Task: estimate the DD-PBE0 on HSE06 geometries result for C(Si) in α-quartz silicon(IV) oxide (charge +1, spin 1/2, about C1 symmetry, nucleus: O with 2 Si at 1.60 to 1.62 Å, 2.58 Å from the atom with the most spin).
Answer: ¹⁷O A_iso -4.17 MHz, ¹⁷O dipolar hyperfine coupling T (A∥ = a_iso + 2T) -7.18 MHz, ¹⁷O nuclear quadrupole coupling e²Qq/h -5.52 MHz and spin density integrated over the atom's Voronoi cell 0.035 electrons

Task: estimate the r2SCAN+rVV10 result for Zn/Ti co-substituted wurtzite AlN with cation-site fractions of 16.7% Zn and 16.7% Ti ((0001) film at -2% biaxial strain, one quasi-random Al32Zn8Ti8N48 cell, single domain) (remark: not checked against measurements).
Answer: piezoelectric constant e33 1.10 C m⁻², piezoelectric constant e31 -0.66 C m⁻², piezoelectric constant e15 -0.37 C m⁻² and e31,f -1.06 C m⁻²

Task: estimate the DFT (r2SCAN) result for SnO2 (P42/mnm) with Cl on 1.56% of the O sites (8.6×10²⁰ cm⁻³) (periodic array of neutral dopants, at the undoped r2SCAN lattice, site symmetry mm2, no spin-orbit coupling) (remark: not checked against measurements; another form is close in energy, and other methods may prefer it).
Answer: VBM shift upon doping, with host-core alignment -0.020 eV, retained spectral weight at the valence band maximum (VBM) 96 %, Cl-projected weight of the valence-band edge 0.6 %, CBM shift upon doping, with host-core alignment -0.020 eV, CBM spectral weight 99 % and projection of the CBM state onto Cl 0.8 %

Q: What does transition-state theory on HSE06-D3(BJ)//r2SCAN+rVV10 give for the reaction O-[C4H12NSi]* + Hf(NEtMe)4 → O-Hf(NEtMe)3* + [C4H12NSi]NEtMe (Hf(NEtMe)4 = tetrakis(ethylmethylamido)hafnium) at a full inhibitor layer of bis(dimethylamino)dimethylsilane (bound by SiMe2(NMe2)2 + H* → SiC4H12N* + C2H7N; 1.7 per nm²), less one molecule per cell, on a-HfO₂ slab with 6.7 surface OH per nm² (1.19 nm² cell, gas at 10 Pa) (remark: not checked against measurements; crowded by its periodic images; from a constrained structure, not a true saddle; one patch of a glass that a learned potential made; with estimated vibrations)?
A: The log10 of the net rate per site in s⁻¹ at 150 °C, ignoring competing reactions is -7.7, the log10 of the net rate per site in s⁻¹ at 250 °C, ignoring competing reactions is -5.1 and the log10 of the net rate per site in s⁻¹ at 350 °C, ignoring competing reactions is -5.4.

Q: What does r2SCAN-D4/SMD//B3LYP-D4 with 12 explicit outer waters give for the aqueous half-reaction [Co(C2H3O2)(H2O)5]²⁺ + e⁻ ⇌ [Co(C2H3O2)(H2O)5]⁺ (ligand, in any protonation state: acetate) (remark: the method's mean absolute error on like measurements is 0.30 V)?
A: The standard reduction potential E° versus the standard hydrogen electrode is 0.96 V.

Q: What does RPBE//rev-vdW-DF2 give for AlH(CH₃)Cl* → Al(CH₃)Cl* + H* on Al/Co-terminated CoAl(110) (remark: this method puts whole depositions too far uphill)?
A: The Δ_rE for separately adsorbed species is -0.11 eV.

Q: What does optB88-vdW//rev-vdW-DF2 give for the surface reaction RhCl(CO)(ads) → RhCl(ads) + CO(ads) on Rh(111) at an initial CO coverage of 6.0 nm⁻² (1.01 nm² cell) (remark: the same calculation in rev-vdW-DF2 missed its lab check on clean surfaces' barriers; only an estimate, as no saddle converged)?
A: The energy barrier for the surface reaction from the adsorbed initial state is 0.82 eV and the coverage-induced shift of the transition-state energy from its clean-surface value, both relative to the gas phase is 0.54 eV.

Task: estimate the r2SCAN + T-matrix and Boltzmann transport result for Ni on C's site in C (Fd-3m) (charge -1, 3 unpaired electrons, no free-carrier scattering, 1e20 defects/cm³) (remark: this method missed its lab check on dopants that give free carriers; leaves out scattering by the defect's spin or reorientation).
Answer: mean inverse phonon lifetime at 4 THz from defect-induced force-constant changes alone 0.15 ns⁻¹, mean inverse phonon lifetime at 6 THz from defect-induced force-constant changes alone 0.79 ns⁻¹, mean inverse phonon lifetime at 8 THz from defect-induced force-constant changes alone 2.8 ns⁻¹, mean inverse phonon lifetime at 12 THz from defect-induced force-constant changes alone 31 ns⁻¹, mean inverse phonon lifetime at 16 THz from defect-induced force-constant changes alone 180 ns⁻¹ and mean inverse phonon lifetime at 24 THz from defect-induced force-constant changes alone 92 ns⁻¹

Q: What does hybrid DFT (HSE06) give for the (Al(Ga)–N(O)) defect complex in indium gallium zinc oxide (P2/m, No. 10) (Ga and Zn ordered in rows, charge +2, spin 1/2, on the O site with 2 Ga and 2 Zn at a mean 1.99 Å, about Cs symmetry, nucleus: O with 1 N at 1.37 Å, 1 Al at 2.04 Å and 1 In at 2.23 Å, 1.37 Å from the atom with the most spin)?
A: The ¹⁷O principal hyperfine coupling constant (smallest in magnitude) is 23.8 MHz, the ¹⁷O A-tensor eigenvalue of intermediate magnitude is 26.4 MHz, the ¹⁷O HFC principal value A_ii (greatest in magnitude) is -155 MHz and the core correction A_1c to the ¹⁷O Fermi-contact hyperfine coupling is 49.8 MHz.

Task: estimate the transition-state theory on ωB97M-V//r2SCAN+rVV10 result for the reaction Mo(cht)(CO)3 → Mo(cht)(CO)2* + CO (Mo(cht)(CO)3 = tricarbonyl(cycloheptatriene)molybdenum) on amorphous Ta2O5 with 4.7 OH per nm² (1.27 nm² cell, gas at 10 Pa) (remark: not checked against measurements; one patch of a glass that a learned potential made; other bonds change too; the slab has a lower form).
Answer: E_A (Arrhenius) for volatile product desorption at 250 °C 0.37 eV and decadic logarithm of the rate constant for release of the gaseous product from the surface in s⁻¹ at 250 °C 11.8

Task: estimate the DFT (PBEsol) result for Ir2 cluster on Ru(0001) (unreacted with the surface) (remark: the same calculation in r2SCAN+rVV10 missed its lab check).
Answer: energy of the heaped or upright form less the flat-lying form 3.17 eV

Q: What does rev-vdW-DF2//r2SCAN+rVV10 give for ZrCp(NMe2)3 adsorbed on amorphous Al2O3 with 7.2 OH per nm² (coverage 0.45 per nm², intact) (remark: not checked against measurements; one small patch, and a learned potential made the glass; the surface is metastable, as it has a lower form; at best metastable, as a reacted form is lower in r2SCAN+rVV10; a bond of the surface opens)?
A: The binding energy to the surface (negative if bound) is -1.34 eV.

Q: What does r2SCAN+rVV10 give for the reaction MoCl5 → MoCl4* + Cl* at a full inhibitor layer of pyridine (bound by pyridine → C5H4N* + ½ H2; 4.7 per nm²) on bare Cu(111) (1.48 nm² cell) (remark: not checked against measurements; from a constrained structure, not a true saddle; the inhibitors move aside, over an unknown barrier; the top may be a constrained point on the way into the layer)?
A: The ΔE_TS (vs. separated reactants) is -1.44 eV and the shift of the transition-state energy by the inhibitor, inhibited less uninhibited surface, each at its best site is 2.13 eV.

Q: What does DFT (r2SCAN) give for Fe on Ti's site in rock-salt TiC (Fm-3m) (remark: not checked against measurements)?
A: The trace of the relaxation volume tensor is -3.3 Å³, the local magnetic moment on the solute atom is 2.3 μ_B, the total magnetization change on defect formation is 2.5 μ_B, the strain derivative of the formation energy under tensile biaxial strain in the (001) plane is 81 meV/% and the strain coefficient of the formation energy for uniaxial stress along [100], tension positive is 33 meV/%.

Q: What does DFT (r2SCAN) give for Cl at the Σ9 (221)[11̄0] symmetric tilt grain boundary in bcc Mo (1.12 solute atoms per nm²) (remark: this method missed its lab check)?
A: The minimum segregation energy over all sites, relative to the most stable bulk Mo site (negative if bound) is -2.37 eV.

Task: estimate the r2SCAN molecular dynamics result for one impact of a neutral 15 eV He atom on pristine W(100) (incident along the normal, on a line that passes 1.63 Å from W at the top and 1.06 Å from W 1.5 Å below the top, slab at 0 K, at the moment of the greatest force on the projectile) (remark: one trajectory, not a mean).
Answer: force on the bombarding species 37.6 eV/Å, projectile distance to the closest tungsten atom 1.18 Å, vertical distance of the projectile below the host's top atom (negative above it) 1.47 Å and E_kin,proj 1.40 eV

Q: What does ωB97M-V/C-PCM//B3LYP-D4 give for the aqueous cleavage of the Si-O bond of Si(C3H7)(OH)2-OSiH3 (a cluster model of a low-k film or a silane's monolayer) by acid hydrolysis with H3O⁺ (3 further explicit waters, etchant at 1 mol/L, associative path) (remark: this method missed its lab check; probably too high, as the hydronium must stay beside the bond)?
A: The G_rel of the reactant complex (RC) at 25 °C, with the infinitely separated reactants set to zero is 33.7 kJ mol⁻¹, the Gibbs free energy of the intermediate (adduct) relative to the separated reactants at 25 °C is 89.4 kJ mol⁻¹, the free-energy change from the separated reactants to the second transition state (Si–O bond scission accompanied by hydrogen transfer) at 25 °C is 89.2 kJ mol⁻¹ and the ΔG of the product complex vs. separated reactants (25 °C) is 51.4 kJ mol⁻¹.

Task: estimate the ωB97M-V/SMD//B3LYP-D4 result for the second intermediate in the aqueous cleavage of the Si-Ge bond of SiH(GeH3)(OH)-GeH3 (a cluster model of SiGe) by HF2⁻ (3 further explicit waters, etchant at 1 mol/L, associative path; at this point: with the bond broken and a new group on the center).
Answer: Si(central)–Ge(leaving) Wiberg index 0.10, charge of the central Si in Knizia's intrinsic atomic orbital scheme 1.28 e, partial charge on the leaving germanium from intrinsic atomic orbital analysis -0.35 e and Wiberg bond order of the new Si–F bond 0.57

Q: What does transition-state theory on rev-vdW-DF2//r2SCAN+rVV10 give for (benzene)(1,3-cyclohexadiene)ruthenium adsorbed on a full inhibitor layer of acetylacetone (enol) (bound by Hacac + NH2* → C5H7O2* + NH3; 3.4 per nm²), less one molecule per cell, on amorphous Si₃N₄, surface groups: 4.3 NH₂/nm² + 4.3 NH/nm² (1.16 nm² cell) (remark: not checked against measurements; one patch of a glass that a learned potential made; the slab has a lower form; with estimated vibrations)?
A: The log10 of the molecular desorption rate constant in s⁻¹ at 150 °C is 12.7.

Q: What does r2SCAN+rVV10 give for a slab model of the monoclinic ZrO₂ (1̄11) surface (P21/c, free-standing, 10 cation layers) (bare) (remark: not checked against measurements)?
A: The d_1,2 (cation layers numbered from the surface, mean of both surfaces) is 3.175 Å, the d_2,3 (cation layers numbered from the surface, mean of both surfaces) is 3.165 Å, the d_3,4 (cation layers numbered from the surface, mean of both surfaces) is 3.165 Å, the d_4,5 (cation layers numbered from the surface, mean of both surfaces) is 3.163 Å and the d_5,6 (cation layers numbered from the surface, mean of both surfaces) is 3.163 Å.

Q: What does r2SCAN + a Boltzmann size-effect model give for FeB-type hafnium monosilicide ((111) top surface, current in that plane and perpendicular to [01-1], single crystal with fully diffuse surfaces) (remark: not checked against measurements; its bulk resistivity comes from a calculation that missed its lab check)?
A: The line resistivity at 295 K (5 nm CD, aspect ratio 1) is 81.6 micro-ohm cm, the line resistivity at 295 K (10 nm CD, aspect ratio 1) is 49.8 micro-ohm cm and the line resistivity at 295 K (20 nm CD, aspect ratio 1) is 33.6 micro-ohm cm.

Q: What does DFT (PBEsol) give for C(N) in wurtzite aluminium nitride (charge -1)?
A: The C self-force constant along the softest principal axis is 22.4 eV/Å², the intermediate principal value of the onsite force-constant tensor Φ_ii of the carbon atom is 25.6 eV/Å² and the maximum principal value of the onsite force-constant tensor Φ_ii of the carbon atom is 25.6 eV/Å².

Task: estimate the DD-r2SCAN result for Co(Si) in zinc-blende Si₀.₅Ge₀.₅ (an ordered alloy, net spin 1 μB at charge 0 and 2 μB at charge -1) (remark: may be a broken-symmetry spin state; the carrier changes its orbital on the way; such barriers missed their lab check, and real ones can be far lower).
Answer: electron capture barrier from Marcus theory (initial charge state 0) 1.75 eV

Task: estimate the DFT (r2SCAN) result for F on O's site in amorphous In-Ga-Zn oxide (In:Ga:Zn = 1:1:2) (at an O site originally bonded to Ga at 1.79 Å, Ga at 1.85 Å, Zn at 1.94 Å) (remark: a learned potential made the glass; not checked against measurements; one site in one model).
Answer: O vacancy filling energy relative to ½F₂ (q = 0 empty, q = +1 filled, E_F at the CBM, negative if exothermic) -4.08 eV and O vacancy filling energy relative to ½F₂ (q = +2 empty, q = +1 filled, E_F at the CBM, negative if exothermic) -3.76 eV

Q: What does ωB97M-V/SMD//B3LYP-D4 give for H₃PO₄-mediated Y–O bond scission in the Y₂O₃ model cluster Y(OH)F(H₂O)-OY(OH)₂(H₂O) in water (3 further explicit waters, etchant at 1 mol/L, a path on which the metal first binds the new group) (remark: this method missed its lab check; the vibrations don't confirm a saddle; the metal has fewer neighbors than in many solids, so may react far more easily than its film; the metal may hold too few waters; ωB97M-V's barriers on metals are below measured ones; forms with a further bridge, which can be much lower, were left out)?
A: The ΔE‡_elec(gas) contribution to ΔG‡ (25 °C) is 94.2 kJ mol⁻¹, the solvation part of ΔG_act (continuum model, T = 25 °C) is -57.8 kJ mol⁻¹, the zero-point correction to the Gibbs free energy barrier at 25 °C is -4.7 kJ mol⁻¹, the thermal enthalpy contribution to the Gibbs free energy of activation at 25 °C is 0.3 kJ mol⁻¹ and the entropic component of the activation free energy (−TΔS, 25 °C) is -0.9 kJ mol⁻¹.

Q: What does r2SCAN+rVV10 give for the reaction Ge-O + HF → Ge-F + H-O of one molecule with one Ge-O bond in GeO₂ (amorphous) (at one 1.76 Å bond picked as typical, with the attacked Ge bonded to O at 1.75, O at 1.76, O at 1.77 and O at 1.77 Å, and the leaving O to 2 Ge at an angle of 126° to the bond, before the molecule comes) (remark: a learned potential made the glass)?
A: The Bader charge on the attacked Ge atom is 2.48 e and the QTAIM charge of the leaving O atom is -1.25 e.

Task: estimate the hybrid DFT (HSE06) result for the polar Pca2₁ phase of Hf₀.₅Zr₀.₅O₂ with 6.25 cat.% Ni and compensating vacancies on 3.12% of O sites (stress-free, one quasi-random Hf15Zr15Ni2O62 cell, single domain, axis 1 the long one and 3 along the polarization as counted from fluorite) (remark: not checked against measurements).
Answer: piezoelectric constant e33 -0.75 C m⁻², piezoelectric constant e31 -1.14 C m⁻², piezoelectric constant e32 -1.15 C m⁻², piezoelectric constant e15 -0.13 C m⁻² and piezoelectric constant e24 0.59 C m⁻²

Q: What does LC-ωPBE-D3(BJ)/SMD//B3LYP-D4 give for the aqueous cleavage of the Si-O bond of SiF-O at a corner of the cage Si4O6, whose other corners bear H (a cluster model of SiO2) by HF2⁻ (3 further explicit waters, etchant at 1 mol/L, a second alternative to the lowest path found, associative path) (remark: this method missed its lab check)?
A: The Gibbs free energy barrier at 25 °C (largest rise from the reactants or any preceding minimum) is 39.0 kJ mol⁻¹.

Task: estimate the r2SCAN+rVV10 result for an O atom (bonded to C and P; one of 3 alike) of gaseous trimethoxyphosphine (P(OMe)3) (isolated molecule).
Answer: length of the O–C bond 1.43 Å and length of the O–P bond 1.63 Å

Q: What does r2SCAN with HSE06 band edges give for Ru(Si) in 3C-carborundum (F4̄3m, No. 216)?
A: The zero-phonon line energy E_ZPL for capture of an electron by the defect with charge +1 is 1.20 eV, the lattice relaxation energy for electron capture by the +1 charge state is 0.24 eV, the avg. phonon energy (e⁻ capture at q = +1) is 86 meV, the lower-bound estimate of the Huang–Rhys parameter S for electron trapping in charge state +1 is 2.8, the classical barrier for electron capture by multiphonon emission at a center of charge +1 is 0.97 eV and the emission bandwidth at 300 K for electron capture by a center of charge +1 is 0.35 eV.

Task: estimate the HISS result for a peroxide defect formed by hole self-trapping (charge state +2) in amorphous In-Ga-Zn-O (In:Ga:Zn = 2:1:1) (on atoms within a few Å of an O site at the top of the valence band, originally bonded to Zn at 1.92 Å, Zn at 1.98 Å, Zn at 2.09 Å, In at 2.13 Å) (remark: a learned potential made the glass; not checked against measurements, and a related check on crystals missed; a single hole may be bound too weakly; one site in one model).
Answer: effective U of the defect -0.70 eV

Task: estimate the hybrid DFT (HSE06) result for N-decorated O vacancy near the interface of amorphous Al₂O₃ on amorphous InGaZnO₄ (0.4 Å into the amorphous Al2O3 from interface 2) (remark: one site in one model; not checked against measurements).
Answer: detachment energy of nitrogen as a free atom, with the charge state staying at 0 4.56 eV